Calculations on Cu2MoTi5 [I4/mmm] with LDA yield a calculated electronic band gap of 0.0 eV.